Relaxed structures from a DFT study of Si2Cl6 adsorbed on Si-terminated Mo3Si(110) precovered with 7.4 Cl per nm²

They can include metastable forms and reference structures, such as a clean host or a free molecule. Learned potentials proposed many of the starting structures, and made any amorphous part.

A slab (Cl16Mo48Si26), relaxed in rev-vdW-DF2 with the first 32 atoms held:
90
Lattice="11.9807 0 0 -3.9936 11.2955 0 0 0 27.5" pbc="T T F"
Si 5.99 0 6
Si 9.984 1.412 6
Si 1.997 2.824 6
Si 5.99 4.236 6
Si -1.997 5.648 6
Si 1.997 7.06 6
Si 5.99 8.472 6
Si -1.997 9.884 6
Mo 0.499 0.706 6.865
Mo 3.494 0.706 6.865
Mo -0.499 3.53 6.865
Mo 8.486 3.53 6.865
Mo 4.493 6.354 6.865
Mo 7.488 6.354 6.865
Mo 0.499 9.178 6.865
Mo 3.494 9.178 6.865
Mo 7.987 0.706 7.729
Mo 5.99 2.118 7.729
Mo 3.994 3.53 7.729
Mo 1.997 4.942 7.729
Mo 0 6.354 7.729
Mo -1.997 7.766 7.729
Mo 7.987 9.178 7.729
Mo 5.99 10.589 7.729
Mo 1.498 2.118 8.594
Mo 10.483 2.118 8.594
Mo 6.489 4.942 8.594
Mo 9.485 4.942 8.594
Mo 2.496 7.766 8.594
Mo 5.491 7.766 8.594
Mo -1.498 10.589 8.594
Mo 1.498 10.589 8.594
Si 3.989 1.418 9.427
Si 7.966 2.838 9.431
Si 0.021 4.221 9.432
Si 3.998 5.641 9.427
Si 7.984 7.07 9.416
Si -3.99 11.285 9.417
Si -0.01 8.461 9.453
Si 4.003 9.894 9.454
Mo 9.438 0.641 10.332
Mo 6.534 0.789 10.325
Mo 1.454 6.271 10.324
Mo -1.45 6.418 10.331
Mo -2.529 9.097 10.322
Mo 6.523 9.258 10.322
Mo 5.389 3.438 10.384
Mo 2.598 3.622 10.385
Mo 2.002 0.71 11.107
Mo -0.038 2.094 11.086
Mo 9.984 3.529 11.129
Mo 8.025 4.964 11.085
Mo 5.985 6.349 11.106
Mo 1.996 9.177 11.077
Mo 3.989 7.763 11.16
Mo 0.004 10.591 11.159
Mo 7.632 2.248 12.02
Mo 0.356 4.813 12.019
Mo 8.407 7.582 12.031
Mo 7.567 10.772 12.033
Mo -0.471 7.875 12.125
Mo 4.463 10.48 12.124
Mo 4.287 1.843 12.245
Mo 3.7 5.218 12.247
Si 1.919 2.79 12.652
Si 6.068 4.27 12.652
Si 1.967 7.087 12.675
Si 6.001 8.539 12.71
Si -2.009 9.816 12.711
Si 2.023 11.268 12.673
Si 9.964 1.386 12.857
Si -1.978 5.672 12.854
Cl 7.202 7.669 14.349
Cl 7.019 3.344 14.357
Cl 0.968 3.715 14.357
Cl -3.203 10.678 14.357
Cl 0.879 7.648 14.475
Cl 3.104 10.709 14.473
Cl 4.153 1.758 14.601
Cl 3.836 5.305 14.603
Cl 10.16 1.693 14.933
Cl 9.808 5.351 14.928
Cl -1.961 8.382 16.847
Cl 5.713 9.851 16.751
Cl 6.513 6.769 17.802
Cl 1.117 0.113 17.957
Si 6.683 8.771 18.2
Si -3.031 9.39 18.275
Cl 5.826 9.188 20.012
Cl -2.275 8.92 20.118

A slab (Cl16Mo48Si26), relaxed in rev-vdW-DF2 with the first 32 atoms held:
90
Lattice="11.9807 0 0 -3.9936 11.2955 0 0 0 27.5" pbc="T T F"
Si 5.99 0 6
Si 9.984 1.412 6
Si 1.997 2.824 6
Si 5.99 4.236 6
Si -1.997 5.648 6
Si 1.997 7.06 6
Si 5.99 8.472 6
Si -1.997 9.884 6
Mo 0.499 0.706 6.865
Mo 3.494 0.706 6.865
Mo -0.499 3.53 6.865
Mo 8.486 3.53 6.865
Mo 4.493 6.354 6.865
Mo 7.488 6.354 6.865
Mo 0.499 9.178 6.865
Mo 3.494 9.178 6.865
Mo 7.987 0.706 7.729
Mo 5.99 2.118 7.729
Mo 3.994 3.53 7.729
Mo 1.997 4.942 7.729
Mo 0 6.354 7.729
Mo -1.997 7.766 7.729
Mo 7.987 9.178 7.729
Mo 5.99 10.589 7.729
Mo 1.498 2.118 8.594
Mo 10.483 2.118 8.594
Mo 6.489 4.942 8.594
Mo 9.485 4.942 8.594
Mo 2.496 7.766 8.594
Mo 5.491 7.766 8.594
Mo -1.498 10.589 8.594
Mo 1.498 10.589 8.594
Si 3.989 1.418 9.427
Si 7.967 2.838 9.431
Si 0.021 4.221 9.43
Si 3.998 5.642 9.427
Si 7.984 7.071 9.419
Si -3.99 11.285 9.417
Si -0.01 8.461 9.453
Si 4.004 9.894 9.452
Mo 9.438 0.642 10.332
Mo 6.533 0.79 10.325
Mo 1.453 6.271 10.325
Mo -1.451 6.418 10.332
Mo -2.53 9.097 10.325
Mo 6.523 9.258 10.322
Mo 5.39 3.439 10.383
Mo 2.598 3.622 10.383
Mo 2.002 0.71 11.107
Mo -0.038 2.094 11.085
Mo 9.983 3.53 11.129
Mo 8.024 4.966 11.086
Mo 5.987 6.351 11.11
Mo 1.997 9.178 11.075
Mo 3.991 7.764 11.159
Mo 0.004 10.591 11.161
Mo 7.633 2.249 12.019
Mo 0.351 4.81 12.017
Mo 8.406 7.588 12.04
Mo 7.569 10.771 12.031
Mo -0.47 7.873 12.125
Mo 4.461 10.478 12.121
Mo 4.289 1.846 12.242
Mo 3.701 5.215 12.242
Si 1.918 2.79 12.65
Si 6.069 4.269 12.653
Si 1.974 7.089 12.671
Si 6.002 8.54 12.712
Si -2.005 9.814 12.713
Si 2.025 11.266 12.674
Si 9.964 1.383 12.856
Si -1.98 5.675 12.855
Cl 0.952 3.731 14.345
Cl 7.025 3.339 14.354
Cl 7.169 7.709 14.388
Cl -3.189 10.682 14.36
Cl 0.894 7.639 14.469
Cl 3.118 10.71 14.473
Cl 4.165 1.775 14.594
Cl 3.82 5.295 14.598
Cl 10.16 1.66 14.937
Cl 9.803 5.332 14.925
Cl -1.792 8.301 16.705
Cl 1.531 1.662 17.168
Cl 0.564 10.582 17.31
Cl 7.34 10.538 17.932
Si -1.139 9.71 18.044
Si 1.185 0.048 18.376
Cl -0.726 8.783 19.822
Cl 1.208 0.659 20.33

A slab (Cl16Mo48Si26), relaxed in rev-vdW-DF2 with the first 32 atoms held:
90
Lattice="11.9807 0 0 -3.9936 11.2955 0 0 0 27.5" pbc="T T F"
Si 5.99 0 6
Si 9.984 1.412 6
Si 1.997 2.824 6
Si 5.99 4.236 6
Si -1.997 5.648 6
Si 1.997 7.06 6
Si 5.99 8.472 6
Si -1.997 9.884 6
Mo 0.499 0.706 6.865
Mo 3.494 0.706 6.865
Mo -0.499 3.53 6.865
Mo 8.486 3.53 6.865
Mo 4.493 6.354 6.865
Mo 7.488 6.354 6.865
Mo 0.499 9.178 6.865
Mo 3.494 9.178 6.865
Mo 7.987 0.706 7.729
Mo 5.99 2.118 7.729
Mo 3.994 3.53 7.729
Mo 1.997 4.942 7.729
Mo 0 6.354 7.729
Mo -1.997 7.766 7.729
Mo 7.987 9.178 7.729
Mo 5.99 10.589 7.729
Mo 1.498 2.118 8.594
Mo 10.483 2.118 8.594
Mo 6.489 4.942 8.594
Mo 9.485 4.942 8.594
Mo 2.496 7.766 8.594
Mo 5.491 7.766 8.594
Mo -1.498 10.589 8.594
Mo 1.498 10.589 8.594
Si 3.989 1.418 9.427
Si 7.967 2.838 9.431
Si 0.021 4.221 9.43
Si 3.998 5.642 9.427
Si 7.984 7.071 9.419
Si -3.99 11.285 9.417
Si -0.01 8.461 9.453
Si 4.004 9.894 9.452
Mo 9.438 0.642 10.332
Mo 6.533 0.79 10.325
Mo 1.453 6.271 10.325
Mo -1.451 6.418 10.332
Mo -2.53 9.097 10.325
Mo 6.523 9.258 10.322
Mo 5.39 3.439 10.384
Mo 2.598 3.622 10.383
Mo 2.002 0.71 11.107
Mo -0.038 2.094 11.085
Mo 9.983 3.53 11.129
Mo 8.024 4.966 11.086
Mo 5.987 6.351 11.11
Mo 1.997 9.178 11.076
Mo 3.991 7.764 11.159
Mo 0.004 10.591 11.161
Mo 7.633 2.249 12.019
Mo 0.351 4.81 12.017
Mo 8.406 7.588 12.04
Mo 7.569 10.771 12.031
Mo -0.47 7.873 12.125
Mo 4.461 10.478 12.122
Mo 4.288 1.846 12.242
Mo 3.7 5.215 12.242
Si 1.917 2.791 12.65
Si 6.069 4.269 12.653
Si 1.973 7.089 12.671
Si 6.001 8.54 12.712
Si -2.005 9.814 12.713
Si 2.025 11.266 12.674
Si 9.964 1.383 12.856
Si -1.98 5.675 12.855
Cl 0.952 3.731 14.345
Cl 7.024 3.339 14.354
Cl 7.169 7.71 14.388
Cl -3.188 10.682 14.359
Cl 0.893 7.639 14.469
Cl 3.117 10.709 14.474
Cl 4.162 1.776 14.595
Cl 3.819 5.295 14.598
Cl 10.159 1.661 14.936
Cl 9.803 5.331 14.925
Cl -1.796 8.295 16.708
Cl 1.497 1.662 17.174
Cl 0.535 10.6 17.316
Cl 7.312 10.518 17.893
Si -1.162 9.714 18.046
Si 1.145 0.037 18.366
Cl -0.747 8.796 19.828
Cl 1.136 0.637 20.323

A slab (Cl16Mo48Si26), relaxed in rev-vdW-DF2 with the first 32 atoms held:
90
Lattice="11.9807 0 0 -3.9936 11.2955 0 0 0 27.5" pbc="T T F"
Si 5.99 0 6
Si 9.984 1.412 6
Si 1.997 2.824 6
Si 5.99 4.236 6
Si -1.997 5.648 6
Si 1.997 7.06 6
Si 5.99 8.472 6
Si -1.997 9.884 6
Mo 0.499 0.706 6.865
Mo 3.494 0.706 6.865
Mo -0.499 3.53 6.865
Mo 8.486 3.53 6.865
Mo 4.493 6.354 6.865
Mo 7.488 6.354 6.865
Mo 0.499 9.178 6.865
Mo 3.494 9.178 6.865
Mo 7.987 0.706 7.729
Mo 5.99 2.118 7.729
Mo 3.994 3.53 7.729
Mo 1.997 4.942 7.729
Mo 0 6.354 7.729
Mo -1.997 7.766 7.729
Mo 7.987 9.178 7.729
Mo 5.99 10.589 7.729
Mo 1.498 2.118 8.594
Mo 10.483 2.118 8.594
Mo 6.489 4.942 8.594
Mo 9.485 4.942 8.594
Mo 2.496 7.766 8.594
Mo 5.491 7.766 8.594
Mo -1.498 10.589 8.594
Mo 1.498 10.589 8.594
Si 3.989 1.418 9.427
Si 7.966 2.839 9.431
Si 0.021 4.221 9.432
Si 3.998 5.641 9.427
Si 7.984 7.07 9.417
Si -3.991 11.286 9.417
Si -0.01 8.461 9.453
Si 4.003 9.894 9.454
Mo 9.437 0.641 10.332
Mo 6.534 0.789 10.325
Mo 1.454 6.271 10.324
Mo -1.45 6.418 10.331
Mo -2.53 9.098 10.322
Mo 6.523 9.258 10.322
Mo 5.389 3.438 10.384
Mo 2.598 3.622 10.385
Mo 2.001 0.711 11.107
Mo -0.038 2.095 11.086
Mo 9.984 3.529 11.129
Mo 8.024 4.965 11.085
Mo 5.985 6.349 11.106
Mo 1.996 9.177 11.077
Mo 3.989 7.763 11.161
Mo 0.004 10.592 11.16
Mo 7.632 2.248 12.02
Mo 0.356 4.813 12.019
Mo 8.407 7.582 12.031
Mo 7.567 10.772 12.032
Mo -0.47 7.876 12.125
Mo 4.463 10.48 12.125
Mo 4.287 1.843 12.245
Mo 3.699 5.218 12.246
Si 1.918 2.79 12.652
Si 6.068 4.27 12.652
Si 1.967 7.087 12.675
Si 6.001 8.539 12.71
Si -2.009 9.816 12.711
Si 2.024 11.268 12.673
Si 9.964 1.386 12.856
Si -1.978 5.672 12.855
Cl 7.019 3.344 14.357
Cl 0.968 3.716 14.357
Cl 7.2 7.67 14.351
Cl -3.204 10.679 14.356
Cl 0.879 7.648 14.475
Cl 3.105 10.709 14.473
Cl 4.152 1.758 14.601
Cl 3.836 5.304 14.602
Cl 10.161 1.697 14.932
Cl 9.807 5.353 14.928
Cl -1.943 8.393 16.835
Cl 5.736 9.874 16.754
Cl 6.541 6.8 17.825
Cl 1.167 0.136 17.939
Si 6.713 8.805 18.207
Si -2.997 9.416 18.265
Cl 5.865 9.236 20.02
Cl -2.233 8.946 20.105

A slab (Cl16Mo48Si26), relaxed in rev-vdW-DF2 with the first 32 atoms held:
90
Lattice="11.9807 0 0 -3.9936 11.2955 0 0 0 27.5" pbc="T T F"
Si 5.99 0 6
Si 9.984 1.412 6
Si 1.997 2.824 6
Si 5.99 4.236 6
Si -1.997 5.648 6
Si 1.997 7.06 6
Si 5.99 8.472 6
Si -1.997 9.884 6
Mo 0.499 0.706 6.865
Mo 3.494 0.706 6.865
Mo -0.499 3.53 6.865
Mo 8.486 3.53 6.865
Mo 4.493 6.354 6.865
Mo 7.488 6.354 6.865
Mo 0.499 9.178 6.865
Mo 3.494 9.178 6.865
Mo 7.987 0.706 7.729
Mo 5.99 2.118 7.729
Mo 3.994 3.53 7.729
Mo 1.997 4.942 7.729
Mo 0 6.354 7.729
Mo -1.997 7.766 7.729
Mo 7.987 9.178 7.729
Mo 5.99 10.589 7.729
Mo 1.498 2.118 8.594
Mo 10.483 2.118 8.594
Mo 6.489 4.942 8.594
Mo 9.485 4.942 8.594
Mo 2.496 7.766 8.594
Mo 5.491 7.766 8.594
Mo -1.498 10.589 8.594
Mo 1.498 10.589 8.594
Si 3.999 1.414 9.424
Si 7.984 2.817 9.431
Si 0.006 4.253 9.447
Si 3.998 5.651 9.429
Si 8.002 7.057 9.419
Si 0.003 8.466 9.415
Si 3.978 9.892 9.425
Si 7.968 11.288 9.45
Mo 9.425 0.644 10.327
Mo 5.453 3.419 10.345
Mo 2.53 3.63 10.321
Mo -1.417 6.408 10.328
Mo -2.57 9.108 10.312
Mo 6.529 9.246 10.332
Mo 6.558 0.815 10.373
Mo 1.44 6.267 10.376
Mo 1.986 0.692 11.099
Mo 0.012 2.131 11.121
Mo 7.975 4.932 11.1
Mo 5.999 6.394 11.085
Mo 3.995 7.769 11.134
Mo 1.986 9.156 11.097
Mo -0.003 10.594 11.101
Mo 9.986 3.533 11.169
Mo 3.572 5.119 12.025
Mo 8.337 7.648 12.029
Mo -0.36 7.929 12.025
Mo 4.406 10.407 12.027
Mo 4.386 1.883 12.079
Mo 7.58 10.662 12.116
Mo 7.651 2.385 12.255
Mo 0.347 4.747 12.3
Si 5.995 4.304 12.649
Si 9.99 1.397 12.68
Si 1.983 2.829 12.66
Si 9.974 5.671 12.673
Si -2.059 9.862 12.699
Si 1.993 11.281 12.695
Si 2.004 7.077 12.83
Si 6.011 8.503 12.859
Cl 3.297 10.59 14.343
Cl 3.125 2.086 14.369
Cl 4.819 4.877 14.367
Cl 8.922 6.464 14.39
Cl -0.88 9.018 14.372
Cl 10.928 0.591 14.466
Cl 7.659 2.542 14.623
Cl 0.217 4.614 14.663
Cl 2.229 7.366 14.896
Cl 5.83 8.198 14.938
Cl 4.874 0.126 16.668
Cl 1.623 0.521 17.34
Cl 2.608 4.268 17.274
Cl 5.827 3.594 17.865
Si 3.525 0.843 18.041
Si 3.9 3.147 18.395
Cl -0.212 11.117 19.795
Cl 3.612 3.574 20.377
